DFT results

1. bare W(110), Si atom (bonded to 2 Cl, and to 4 W of the surface) of intact adsorbed SiH2Cl2, coverage 0.88 per nm²: r²SCAN ΔSCF on r²SCAN+rVV10 geometries (remark: its lab check passed, but had no case like this; at best metastable, as a reacted form is lower) Si 2p3/2 binding energy (referenced to the Fermi level, calibrated to one measured line) 101.10 eV
2. β-Si<sub>3</sub>N<sub>4</sub> (P6<sub>3</sub>/m, No. 176), Si<sub>N</sub>-Ti<sub>Si</sub> associate, charge +2, spin 3/2, on the N site with 3 Si at a mean 1.74 Å, about Cs symmetry, nucleus: Si with 4 N at 1.72 to 1.79 Å, 3.5 Å from the atom with the most spin, mean of 2 alike: DD-PBE0 on HSE06 geometries (remark: the ground state is unsure; the isotropic part lacks core polarization) ²⁹Si a<sub>iso</sub> -5.47 MHz, axial component b of the ²⁹Si hyperfine tensor (A∥ = a + 2b) -0.48 MHz
3. α-quartz SiO<sub>2</sub> (P3<sub>2</sub>21, No. 154), S<sub>O</sub>-Sn<sub>Si</sub> associate, net spin 0 μB at charge 0 and 1 μB at charge -1: HISS (remark: one vibration describes it poorly; such values missed their lab check) electron–phonon coupling strength (Huang–Rhys factor) in charge state 0, from the geometry of charge state -1 84, effective phonon energy ħΩ in charge state 0, along the 0/-1 configuration coordinate 20 meV, electron–phonon coupling strength (Huang–Rhys factor) in charge state -1, from the geometry of charge state 0 67, effective phonon energy ħΩ in charge state -1, along the 0/-1 configuration coordinate 25 meV, emission FWHM at 0 K for hole capture in charge state -1 0.61 eV
4. polar orthorhombic HfO<sub>2</sub> (space group Pca2_1) with compensating V_O on 3.12% of O sites and La on 12.5% of cation sites, the dopants filling adjacent cation planes normal to the b axis in turn, stress-free, Hf28La4O62 cell, uniform polarization reversal with the polar and spacer layers swapping roles: r²SCAN+rVV10 (remark: not checked against measurements; the band's highest image may be no saddle) energy barrier to polarisation reversal, ΔE<sub>b</sub> 88.9 meV per formula unit
5. Mn solute at the bcc Mo Σ13 (510)[001] STGB, 1.32 solute atoms per nm²: RPBE (remark: the same calculation in r2SCAN missed its lab check) minimum segregation energy over all sites, relative to the most stable bulk Mo site (negative if bound) -0.53 eV
6. In–O scission reaction between H<sub>3</sub>PO<sub>4</sub> and a water-solvated indium silicate cluster (In(OH)<sub>2</sub>(H<sub>2</sub>O)-OSi(OH)<sub>3</sub>), 3 further explicit waters, etchant at 1 mol/L, a path on which the metal first binds the new group: ωB97M-V/SMD//B3LYP-D4 (remark: this method missed its lab check; includes the metal's uptake of water; the metal may hold too few waters; forms with a further bridge, which can be much lower, were left out) G(reactant complex) − G(separated reactants) at 25 °C -63.9 kJ/mol, first transition-state free energy referenced to the reactants at infinite separation (indium–oxygen bond formation, 25 °C) -48.9 kJ/mol, ΔG for forming the first intermediate, with the bond unbroken and a new non-water ligand on the metal, from the separate reactants at 25 °C -92.1 kJ/mol, Gibbs free energy of TS2 (2 H transfers) relative to the separated reactants at 25 °C -61.9 kJ/mol, ΔG of the second intermediate vs. separated reactants (bond intact, new ligand other than H2O on the metal, 25 °C) -76.6 kJ/mol, ΔG(separated reactants → In-O cleavage TS3) at 25 °C -46.9 kJ/mol
7. silicon-doped α-Ga<sub>2</sub>O<sub>3</sub> (R-3c), 3.12% Ga-site substitution, 1.3×10²¹ cm⁻³, periodic array of neutral dopants, at the undoped r2SCAN lattice, no spin-orbit coupling: TASK on r²SCAN geometries (remark: the same calculation in HSE06 missed its lab check) optical effective mass along the c axis (undoped host, rigid bands, same electron concentration) 0.465 m_0, m*<sub>opt</sub> ⊥ c (undoped host, rigid bands, same n) 0.438 m_0
8. zinc-blende ZnSe (F-43m), Si on Zn's site, charge +2, no free-carrier scattering, 1e20 defects/cm³: r²SCAN + T-matrix and Boltzmann transport (remark: this method missed its lab check on dopants that give free carriers; the defect's scattering is probably a little low) lattice thermal conductivity at 300 K with a boundary scattering length of 20 nm 3.26 W/mK, lattice thermal conductivity at 300 K with a boundary scattering length of 100 nm 6.11 W/mK, lattice thermal conductivity at 300 K with a boundary scattering length of 1000 nm 10.3 W/mK
9. reaction cyclo[CH2CH2CH2CHCHCH]* → chd* + H* on Si/Ti-terminated C54-TiSi2(131) (axes a < b < c), chd: 1,3-cyclohexadiene: RPBE//rev-vdW-DF2 (remark: not checked against measurements) ΔE<sub>rxn</sub> (species adsorbed separately) 0.32 eV
10. Al(CH<sub>3</sub>)Cl<sub>2</sub>* → Al(CH<sub>3</sub>)Cl* + Cl* on the Al-terminated D0₂₃ ZrAl<sub>3</sub>(110) surface: rev-vdW-DF2 Al–Cl distance in the transition state, breaking bond 3.16 Å, abs(ν<sub>imag</sub>) at the TS, rigid slab 70 cm-1, transition-state net Bader charge of the adsorbate -1.28 e, ΔZPE‡ (forward) -0.01 eV
11. borophosphosilicate glass with a 3:2:14 molar ratio of boron to phosphorus to silicon (model composition Si<sub>28</sub>B<sub>6</sub>P<sub>4</sub>O<sub>75</sub>), reaction P=O + H2 → P(H)-OH of one molecule with one P=O bond, at one 1.46 Å bond picked for a low transition state, with the attacked P bonded to O at 1.46, O at 1.56, O at 1.57 and O at 1.58 Å, and the double bond's O to 1 P, with the molecule beside it, before it reacts: r²SCAN+rVV10 (remark: the glass is a bond-switching model) attacked P···double-bond O distance 1.46 Å, distance from the molecule-derived attacking H to the attacked P site 3.33 Å, interatomic distance between the reacting molecule's attacking H and the migrating H 0.74 Å, length from the double bond's O to the transferred H 2.44 Å
12. EtSH adsorbed on fluorinated wurtzite ZnO(0001), with 5.6 bridging F per nm², coverage 0.92 per nm², intact: r²SCAN+rVV10 (remark: the slab has an unscreened polarization field; a bond of the surface opens) adsorption-induced deformation energy of the surface 0.46 eV, adsorbate preparation energy 0.03 eV, interaction energy (E<sub>int</sub>) of the distorted fragments, adsorbate and surface -1.68 eV, nonlocal dispersion contribution to the adsorption energy -0.33 eV